Computed values

| Crystal | Space group | Functional | Remark | Result |
|---|---|---|---|---|
| NaBe2AsH2 | P21/m | r²SCAN | - | calculated volume deformation potential of the minimum direct band gap -3.32 eV; bulk modulus −V(∂P/∂V) 22.5 GPa |
| Mg2Zn11 | Pm-3 | r²SCAN | metallic, and in good metals electrons carry most of the heat | Pugh ratio (K/G) 1.80; longitudinal elastic wave velocity (vl) 4.74 km s⁻¹; shear-wave speed cs 2.68 km s⁻¹; mean acoustic wave velocity 2.98 km s⁻¹; TD 358 K; minimum lattice thermal conductivity 0.92 W/m·K |
| Ni8GaP2 | P-1 | r²SCAN | - | ε1 at 633 nm -2.9; absorptive part ε2 of the complex permittivity for 633 nm light 18 |
| Y4PdPt2 | R-3m | r²SCAN | - | density of states at the Fermi level with spin-orbit coupling 0.71 per eV per atom |
| Ca3VCl8 | R-3m | r2SCAN+U+rVV10 shifted to the HSE06 gap | - | ordinary refractive index at 589 nm 1.74; refractive index nc at 589 nm 1.70 |
| Tl2Mn2VTe6 | C2/m | r2SCAN+rVV10 | - | minimum manganese–tellurium bond distance d_min 2.75 Å; minimum vanadium–tellurium bond distance d_min 2.77 Å; minimum thallium–tellurium bond distance d_min 3.29 Å |
| Li2PdSe2 | Cmc21 | r²SCAN | - | minimum palladium–selenium bond distance d_min 2.48 Å; minimum lithium–selenium bond distance d_min 2.59 Å |
| TmPt2Si | Pnma | r²SCAN | - | electron occupation of the 5d subshell per thulium atom 2.1; occupied Tm 5d band center relative to the Fermi level -3.40 eV; electron occupation of the 5d subshell per platinum atom 9.0; occupied Pt 5d band center relative to the Fermi level -4.01 eV; electron occupation of the 3p subshell per silicon atom 2.9; occupied Si 3p band center relative to the Fermi level -4.56 eV |